At the rev-vdW-DF2//PBE0-D3(BJ) level, the gas-phase reaction TaF5 → TaF4 + F shows a ΔH_r(T = 298 K) of 603.1 kJ mol⁻¹.
At the PBE0-D3(BJ)//ωB97X-D3(BJ) level, the gas-phase ligand exchange TiF4 + SiCl4 → TiClF3 + SiCl3F (remark: not checked against measurements) shows a ΔH_r(T = 298 K) of -20.4 kJ mol⁻¹.
At the optB88-vdW//PBE0-D3(BJ) level, the gas-phase reaction Ni(EtCp)2 → Ni(EtCp) + EtCp (remark: not checked against measurements) shows a ΔH_r(T = 298 K) of 343.0 kJ mol⁻¹.
According to PW6B95-D3(BJ)//ωB97X-D3(BJ), the protolytic elimination of HF from WF6 + N2H4 to form W(NH2NH)F5 in the gas phase (remark: the same calculation in ωB97M-V missed its lab check on transition metals' reaction enthalpies) has a ΔH_r(T = 298 K) of 2.9 kJ mol⁻¹.
According to ωB97M-V//PBE0-D3(BJ) in PySCF, the gas-phase reaction Al(dmap)Cl2 → AlCl2 + dmap (dmap: 1-dimethylamino-2-propoxide) (remark: not checked against measurements) has a ΔH_r(T = 298 K) of 608.2 kJ mol⁻¹.
At the RPBE//PBE0-D3(BJ) level, the gas-phase reaction Al(C2H5)2(MeCp) → AlH(C2H5)(MeCp) + C2H4 (remark: the same calculation in ωB97M-V missed its lab check) shows a ΔH_r(T = 298 K) of 80.3 kJ mol⁻¹.
At the r2SCAN-D4//ωB97X-D3(BJ) level, the gas-phase reaction Si(CH3)3(OCH3) + Si(CH3)(OSiH3)3 → Si(CH3)4 + Si(OCH3)(OSiH3)3 (second reactant: a molecular model of a methyl; surface modeled: a low-k organosilicate) (remark: not checked against measurements) shows a ΔH_r(T = 298 K) of -3.1 kJ mol⁻¹.
According to PW6B95-D3(BJ)//ωB97X-D3(BJ), the gas-phase reaction HfI4 + Si(OCH3)(OSiH3)3 → Hf(CH3O)I3 + SiI(OSiH3)3 (second reactant: a molecular model of a methoxy group; surface modeled: silica) (remark: not checked against measurements) has a ΔH_r(T = 298 K) of 16.5 kJ mol⁻¹.
According to ωB97M-V//PBE0-D3(BJ), the gas-phase reaction AsH2(OH) → AsH + H2O (remark: not checked against measurements) has a 298 K reaction enthalpy of 117.8 kJ mol⁻¹, a reaction free energy at 298 K and 1 bar of 78 kJ mol⁻¹, a reaction free energy at 500 K and 1 bar of 51 kJ mol⁻¹ and a reaction free energy at 700 K and 1 bar of 24 kJ mol⁻¹.
At the rev-vdW-DF2//PBE0-D3(BJ) level, the gas-phase reaction CH2C(OH)CHCO → CH2CCCO + H2O (remark: not checked against measurements) shows a ΔH_r(T = 298 K) of 115.5 kJ mol⁻¹.
At the PBE0-D3(BJ) level, the gas-phase reaction Zr(NiPr2)4 → ZrH(NiPr2)3 + iPrN=CMe2 (remark: not checked against measurements) shows a 298 K reaction enthalpy of 132.6 kJ mol⁻¹ and a reaction entropy at 298 K and 1 bar of 232 J/(mol K).
At the PBE0-D3(BJ)//ωB97X-D3(BJ) level, the gas-phase reaction MoOCl4 + C6H5OH → Mo(OC6H5)(OH)Cl4 (second reactant: a molecular model of a phenolic hydroxyl; surface modeled: an oxidised carbon mask, or a resist) (remark: not checked against measurements) shows a ΔH_r(T = 298 K) of 19.9 kJ mol⁻¹.